With MACE-MPA-0 (machine-learned potential), we obtain for the (010) facet of marcasite-type NiSb2 (slab thickness = 15.9 Å) a surface energy of 0.60 J/m². Calculations on the (001) surface of Li4NH [I41/a] (9.8 Å film) with DFT (r2SCAN) yield a calculated band gap of 1.23 eV.